Formula; Space group; Case; Theory; Remark; Isotropic ⁷³Ge hyperfine constant [MHz]; Uniaxial part (A∥ − A_iso)/2 of the Ge-73 hyperfine tensor [MHz]
zinc-blende SiGe; F-43m; interstitial H, an ordered alloy, charge 0, spin 1/2, about C3v symmetry, nucleus: Ge with 4 Si at 2.41 to 2.75 Å, with the most spin; PBEsol on HSE06 geometries; "this charge is never the stable one; probably depends on the cell's size; sensitive to the k-mesh; the isotropic part lacks core polarization"; -24.6; -4.34
tetragonal germania; -; Ge vacancy adjacent to H at an interstitial site, charge -2, spin 1/2, about Cs symmetry, nucleus: Ge with 6 O at 1.78 to 1.95 Å, 3.37 Å from the atom with the most spin, mean of 2 alike; r2SCAN on HSE06 geometries; the isotropic part lacks core polarization; 1.72; -0.07
α-germanium; -; B–vacancy pair, at the measured lattice, charge 0, spin 1/2, about Cs symmetry, nucleus: Ge with 4 Ge at 2.45 to 2.47 Å, 2.47 Å from the atom with the most spin, mean of 2 alike; DD-PBE0 on HSE06 geometries; "sensitive to the k-mesh; the isotropic part lacks core polarization"; -7.01; -2.05
wurtzite gallium(III) nitride; P63mc; Ge on the N site, charge 0, spin 1/2, about C1 symmetry, nucleus: Ge with 4 Ga at 2.24 to 2.33 Å, part of the defect and with the most spin; DD-PBE0 on HSE06 geometries; the isotropic part lacks core polarization; 12.9; -26.9
β-silicon nitride; P63/m; Ge on the N site, charge 0, spin 1/2, on the N site with 3 Si at a mean 1.73 Å, about C3h symmetry, nucleus: Ge with 3 Si at 2.14 Å, part of the defect and with the most spin; HSE06 hybrid DFT; "this charge is never the stable one; the isotropic part lacks core polarization"; -17.0; -35.1
diamond cubic silicon; -; substitutional Ge adjacent to interstitial Si, charge +1, spin 1/2, about Cs symmetry, nucleus: Ge with 4 Si at 2.39 to 2.43 Å, part of the defect, 3.09 Å from the atom with the most spin; DD-PBE0 on HSE06 geometries; "this charge is never the stable one; the isotropic part lacks core polarization"; -8.90; -0.60
α-quartz silicon dioxide; P3221; Ge on the Si site adjacent to Ge on the Si site, charge -1, spin 1/2, about C1 symmetry, nucleus: Ge with 4 O at 1.79 to 1.92 Å, part of the defect and with the most spin; PBEsol on HSE06 geometries; "this charge is never the stable one; the isotropic part lacks core polarization"; -586; -9.22
bixbyite In2O3; Ia-3; Ge on In's site next to N on O's site, charge +1, spin 1/2, on the In site with 6 O at a mean 2.18 Å, about C1 symmetry, nucleus: Ge with 5 O at 1.93 to 1.99 Å and 1 N at 1.96 Å, part of the defect, 1.96 Å from the atom with the most spin; r2SCAN on HSE06 geometries; "this charge is never the stable one; the isotropic part lacks core polarization"; 17.4; 0.41